First-principles data

crystal, space group, case, method, remark, result
bismuth antimonide (Bi₁₅Sb), #160, -, r²SCAN, doubtful, DOS within ~0.4 eV of EF 0.131 states/eV per atom
GePb₂, #119, "neutral point defect Ge_{Pb} (next to 2 Ge and 2 Pb), 30-atom simulation cell", GGA-PBEsol, -, DOS within ~0.4 eV of EF 0.285 states/eV per atom
Zr2CN, P4/mmm, "Sc substituting for Zr (next to 2 C and 4 N), 1 in 16", GGA-PBE, -, DOS within ~0.4 eV of EF 0.216 states/eV per atom
calcium niobium oxide (Ca₃NbO₄), #221, "point defect Na_{Ca}, site fraction 1/12", GGA-PBEsol, -, DOS within ~0.4 eV of EF 0.379 states/eV per atom
theta-Al₂Cu, -, -, r²SCAN, -, DOS within ~0.4 eV of EF 0.325 states/eV per atom
tetragonal BaFe₂As₂, #139, "point defect Co_{Fe}, Co doping level: 10%", AM05, -, DOS within ~0.4 eV of EF 0.790 states/eV per atom
intermetallic YPtGa₃, #119, "point defect Zn_{Ga} (5-fold site), site fraction 1/15", DFT-LDA, -, DOS within ~0.4 eV of EF 0.421 states/eV per atom
A15 Mo₃Ir, -, "point defect Pt_{Ir}, Pt doping level: 25%", revPBE, -, DOS within ~0.4 eV of EF 1.085 states/eV per atom
MoSi₃C₄, #156, "neutral point defect Si_{Mo}, 32-atom simulation cell", GGA-PBE, -, DOS within ~0.4 eV of EF 0.227 states/eV per atom
intermetallic Li₂AuGa, #216, "point defect Si_{Ga}, site fraction 1/8", GGA-PBEsol, -, DOS within ~0.4 eV of EF 0.295 states/eV per atom
zinc cadmium manganese telluride (Zn₂CdMn₃Te₆), #149, -, GGA-PBE, not the ground state, DOS within ~0.4 eV of EF 0.469 states/eV per atom; spin polarization ratio near the Fermi energy -2.71 %; largest atomic spin magnetic moment 4.098 μB
chromium manganese gallium nitride (CrMn₂GaN), #25, -, DFT-LDA, -, DOS within ~0.4 eV of EF 0.995 states/eV per atom; spin polarization ratio near the Fermi energy 2.79 %; largest atomic spin magnetic moment 0.961 μB
MoVS4, P-6m2, -, PBE+D3(BJ), -, DOS within ~0.4 eV of EF 0.292 states/eV per atom; spin polarization ratio near the Fermi energy -19.13 %; largest atomic spin magnetic moment 0.695 μB
MoReSe4, -, sheet, r²SCAN, -, DOS within ~0.4 eV of EF 0.355 states/eV per atom
CuSi2P3, P3m1, -, GGA-PBE, -, DOS within ~0.4 eV of EF 0.373 states/eV per atom
titanium vanadium germanide (TiVGe₄), #22, -, r²SCAN, -, DOS within ~0.4 eV of EF 0.435 states/eV per atom